Computed values

A C atom (in a molecule with no bond to the surface; bonded to 2 H and 2 C; C-C 1.48 to 1.52 Å) of intact adsorbed butanal on amorphous SiO2 with 4.1 OH per nm² (coverage 0.69 per nm²) was studied in HSE06 ΔSCF on r²SCAN+rVV10 geometries (remark: its lab check passed, but had no case like this; one small patch, and a learned potential made the glass; the surface is metastable, as it has a lower form; at best metastable, as a reacted form is lower), where its C 1s XPS binding energy referred to the vacuum level of the surface before adsorption and calibrated to a single measured peak equals 290.91 eV.
The reaction Si-H + NH3 → Si-NH2 + H2 of one molecule with one Si-H bond in hydrogenated amorphous silicon carbide (SiC:H) with 42% H (modelled as Si40C44H60) (at one 1.5 Å bond picked for a low product, with the attacked Si bonded to 1 H and 3 C, and the leaving H to 1 Si) was studied in PBE0-D3(BJ) on r²SCAN+rVV10 geometries (remark: barely checked against measurements; the glass is a bond-switching model; other bonds change too; probably about 0.2 eV too low, to judge by coupled cluster on molecules; includes the molecule's move from another atom, where it may react more easily), where its barrier height from the molecule's lowest-energy configuration adjacent to the bond equals 1.09 eV.